PBEsol+DMFT gives Hf2Ir2CoNiAl2 (P-4m2, tetragonal) (ε = +2% along [100], all other strain components zero) a largest persistent d-electron local moment in the paramagnet of 0.762 μB, a largest equal-time local magnetic moment of any d shell of 1.541 μB and a ratio of the quasiparticle effective mass to the band mass of 1.895.
PBEsol+DMFT predicts that gold rhodium oxide (AuRhO2) (R-3m, rhombohedral) (shear strain of +3.6% between the [1-100] and [0001] directions) has a largest persistent d-electron local moment in the paramagnet of 0.016 μB and a largest equal-time local magnetic moment of any d shell of 1.009 μB.
PBEsol+DMFT gives Re3Pt12Ni (P4/mmm) a largest persistent d-electron local moment in the paramagnet of 0.569 μB, a largest equal-time local magnetic moment of any d shell of 1.049 μB and a ratio of the quasiparticle effective mass to the band mass of 1.254.
PBEsol+DMFT gives Cu6ZnO8 (Fm-3m) (-0.5% uniaxial strain along [111]) a largest persistent d-electron local moment in the paramagnet of 0.387 μB, a largest equal-time local magnetic moment of any d shell of 0.882 μB and a ratio of the quasiparticle effective mass to the band mass of 2.894.
PBEsol+DMFT gives the Fe-Cu compound FeCu2 (P21/m, monoclinic) (remark: not the ground state) a largest persistent d-electron local moment in the paramagnet of 2.220 μB and a largest equal-time local magnetic moment of any d shell of 2.539 μB.
PBEsol+DMFT gives the Co-Pt-Cu compound Co3Pt4Cu5 (P3m1, trigonal) a largest persistent d-electron local moment in the paramagnet of 1.458 μB, a largest equal-time local magnetic moment of any d shell of 1.868 μB and a ratio of the quasiparticle effective mass to the band mass of 2.625.
PBEsol+DMFT gives the Sc-Co-Cu compound Sc4Co2Cu (R-3m, rhombohedral) a largest persistent d-electron local moment in the paramagnet of 0.052 μB, a largest equal-time local magnetic moment of any d shell of 1.393 μB and a ratio of the quasiparticle effective mass to the band mass of 1.064.
PBEsol+DMFT gives L12 Fe3Ge (uniaxially strained by -2% along [001]) a largest persistent d-electron local moment in the paramagnet of 1.683 μB and a largest equal-time local magnetic moment of any d shell of 2.249 μB.
PBEsol+DMFT predicts that titanium vanadium chromium carbide (TiV2CrC4) (R3m, rhombohedral) has a largest persistent d-electron local moment in the paramagnet of 0.482 μB, a largest equal-time local magnetic moment of any d shell of 1.945 μB and a ratio of the quasiparticle effective mass to the band mass of 1.315.
PBEsol+DMFT gives Zr2CoNi (Amm2) a largest persistent d-electron local moment in the paramagnet of 0.107 μB, a largest equal-time local magnetic moment of any d shell of 1.433 μB and a ratio of the quasiparticle effective mass to the band mass of 1.115.
PBEsol+DMFT gives manganese palladium arsenide (MnPd5As) (P4/mmm, tetragonal) (remark: not the ground state) a largest persistent d-electron local moment in the paramagnet of 4.186 μB and a largest equal-time local magnetic moment of any d shell of 4.255 μB.
PBEsol+DMFT predicts that Sr3Cu2Fe2O5S2 (I4/mmm) (-1% biaxial strain in the (001) plane) has a largest persistent d-electron local moment in the paramagnet of 4.622 μB and a largest equal-time local magnetic moment of any d shell of 4.657 μB.
PBEsol+DMFT gives BaCoSn3 (I4mm) a largest persistent d-electron local moment in the paramagnet of 0.204 μB, a largest equal-time local magnetic moment of any d shell of 1.383 μB and a ratio of the quasiparticle effective mass to the band mass of 1.302.
PBEsol+DMFT predicts that hexagonal close-packed Ru (uniaxially strained by +0.75% along [11-20]) has a largest persistent d-electron local moment in the paramagnet of 0.103 μB, a largest equal-time local magnetic moment of any d shell of 1.586 μB and a ratio of the quasiparticle effective mass to the band mass of 1.189.
PBEsol+DMFT gives Mn2Fe2Pd3 (Imm2) (+4.5% shear strain between [100] and [010]) a largest persistent d-electron local moment in the paramagnet of 2.828 μB and a largest equal-time local magnetic moment of any d shell of 3.221 μB.
PBEsol+DMFT predicts that TiSeS4 (P2/m, monoclinic) ((100)-plane biaxial strain: -3.6%) has a largest persistent d-electron local moment in the paramagnet of 0.000 μB and a largest equal-time local magnetic moment of any d shell of 1.458 μB.
PBEsol+DMFT predicts that Ti2CoPt2CuAl2 (P-4m2, tetragonal) (shear strain of +4.5% between the [001] and [100] directions) (remark: not the ground state) has a largest persistent d-electron local moment in the paramagnet of 1.287 μB and a largest equal-time local magnetic moment of any d shell of 1.678 μB.
PBEsol+DMFT predicts that the Ru-Rh-Co compound Ru3Rh2Co2 (C2/m, monoclinic) has a largest persistent d-electron local moment in the paramagnet of 0.534 μB, a largest equal-time local magnetic moment of any d shell of 1.607 μB and a ratio of the quasiparticle effective mass to the band mass of 1.508.
PBEsol+DMFT predicts that SnHfMoS6 (P3m1) (at 4 GPa) has a largest persistent d-electron local moment in the paramagnet of 0.307 μB, a largest equal-time local magnetic moment of any d shell of 1.869 μB and a ratio of the quasiparticle effective mass to the band mass of 1.305.
PBEsol+DMFT gives Sc4CoCu3 (P4/mmm) a largest persistent d-electron local moment in the paramagnet of 0.346 μB, a largest equal-time local magnetic moment of any d shell of 1.446 μB and a ratio of the quasiparticle effective mass to the band mass of 1.215.
PBEsol+DMFT predicts that yttrium copper sulfide (Y3CuS6) (P-1, triclinic) has a largest persistent d-electron local moment in the paramagnet of 0.012 μB and a largest equal-time local magnetic moment of any d shell of 0.415 μB.
PBEsol+DMFT predicts that chromium nickel phosphide (Cr3NiP4) (Pm, monoclinic) has a largest persistent d-electron local moment in the paramagnet of 0.804 μB, a largest equal-time local magnetic moment of any d shell of 2.046 μB and a ratio of the quasiparticle effective mass to the band mass of 1.629.
PBEsol+DMFT predicts that Cr2PtPdNi2 (P4/mmm) (remark: not the ground state) has a largest persistent d-electron local moment in the paramagnet of 1.692 μB, a largest equal-time local magnetic moment of any d shell of 2.689 μB and a ratio of the quasiparticle effective mass to the band mass of 2.486.
PBEsol+DMFT predicts that Zr6MnSn2 (P-62m) has a largest persistent d-electron local moment in the paramagnet of 0.455 μB, a largest equal-time local magnetic moment of any d shell of 2.055 μB and a ratio of the quasiparticle effective mass to the band mass of 1.093.